Calculated properties

## beta-Si3N4 (P63/m), interstitial Si, in the growth that favours it most
r2SCAN with HSE06 band edges results
remark: further charges may be stable
formation energy with Fermi level at valence band top (charge -2): 15.63 eV
formation energy with Fermi level at valence band top (charge -3): 20.98 eV
formation energy with Fermi level at valence band top (charge -4): 26.53 eV

## Mg₂Cd₃Se₅ (I4̄m2, tetragonal), cadmium antisite on the magnesium site, at the chemical potential limit most favorable to the defect
r2SCAN+rVV10 with HSE06 band edges results
formation energy with Fermi level at valence band top (charge +2): 0.76 eV
formation energy with Fermi level at valence band top (charge 0): -0.01 eV